First-principles data

chlorinated monoclinic HfO<sub>2</sub> (-111), terminal Cl density 2.3 nm⁻², bridging Cl density 6.9 nm⁻², F atom (bonded to 2 Hf of the surface) of reacted HF (split into F (on Hf) and H (on Cl)), surface coverage 0.76 nm⁻²; HSE06 ΔSCF on r2SCAN+rVV10 geometries (remark: not checked against measurements; other products may be lower); F 1s core-electron binding energy shift (ΔCEBE) relative to F bound to H in an isolated HF molecule: -3.14 eV